Simulation summary

formula  symmetry  method  lattice constant a [angstrom]  c-axis lattice parameter [angstrom]  mass per unit volume [g cm⁻³]  average distance from each atom to its closest neighbor [angstrom]
Ga2 In1 N3  P63mc  GGA-PBEsol  3.293  16.22  6.459  1.970